Computed values

YZnF₅ (space group C2/c) by r2SCAN shifted to the HSE06 gap → refractive index at long wavelengths 1.45, electronic permittivity 2.11, refractive index at 589 nm 1.46, birefringence at long wavelengths 0.016, birefringence at 589 nm 0.017, Abbe number 96
LaY₂TaO₇ (space group Cmcm) by r2SCAN shifted to the HSE06 gap → refractive index at long wavelengths 2.00, electronic permittivity 4.02, refractive index at 589 nm 2.04, birefringence at long wavelengths 0.044, birefringence at 589 nm 0.049, Abbe number 40
CsFe(SO₄)₂ (space group P-3) by r2SCAN+U shifted to the HSE06 gap → refractive index at long wavelengths 1.68, electronic permittivity 2.81, refractive index at 589 nm 1.72, birefringence at long wavelengths 0.001, birefringence at 589 nm 0.003, Abbe number 21
RbMgCrCl6 (space group P312) by r2SCAN+U+rVV10 shifted to the HSE06 gap → refractive index at long wavelengths 1.70, electronic permittivity 2.88, refractive index at 589 nm 1.73, birefringence at long wavelengths 0.015, birefringence at 589 nm 0.019, Abbe number 29